DFT results

monoclinic Ca5N2S2 in C2/m, #12; DFT (r2SCAN); rms displacement along one axis at 0 K (Ca) 0.051 Å; rms displacement along one axis at 0 K (N) 0.062 Å; rms displacement along one axis at 0 K (S) 0.053 Å
orthorhombic NbTa2O7F in Cmmm, #65, holes; r2SCAN+SOC; Seebeck coefficient at 600 K (doping 1e+18 per cm³) 759 μV/K; Seebeck coefficient at 600 K (doping 1e+19 per cm³) 560 μV/K; Seebeck coefficient at 600 K (doping 1e+20 per cm³) 363 μV/K; Seebeck coefficient at 600 K (doping 1e+21 per cm³) 170 μV/K